First-principles data

rhombohedral LiAuH₂ in #166 / r2SCAN / mean electron mass: 0.11 m_e
Mg5S3Se2 in Cm / PBEsol / static permittivity: 7
Sn2S3Se in P-1, +0.8% biaxial strain in the (100) plane / PBE0 / calculated band gap: 2.2 eV
monoclinic In₂GeI₄ in #12 / MACE-MPA-0 (machine-learned potential) / shear modulus (Hill average): 5.96 GPa / Young's modulus (Hill average): 14.94 GPa / Poisson's ratio (Hill average): 0.254 / longitudinal speed of sound in a polycrystal: 1.958 km/s / transverse speed of sound in a polycrystal: 1.125 km/s / elastic Debye temperature: 108.0 K
TiNiAl2 in P4/mmm / PBEsol / volume: 14 Å³/atom
orthorhombic CsMgAgS₂ in #67 / PBEsol / bulk modulus: 23 GPa
monoclinic Ag₂HgSnS₂TeSe in #8 / LDA (remark: doubtful: it includes the strain energy of another functional's geometry) / energy of mixing from Ag2HgSnS2Se2 and Ag2HgSnS2Te2 in the Fmm2 structure: -0.718 meV/atom
SrTiF6 in R-3m / r2SCAN+rVV10 / volume: 13 Å³/atom
GeSi2 in P-3m1, at 1 GPa / SCAN / volume: 21 Å³/atom
monoclinic TeSe₂ in #5, under 4 GPa / rev-vdW-DF2 / volume: 25 Å³/atom
Ag2H6N2IBr in Pm / r2SCAN (remark: without LO-TO splitting) / top optical phonon: 3510 cm-1
cubic K₂NbBiO₆ in #225 / HSE06 / calculated band gap: 1.9 eV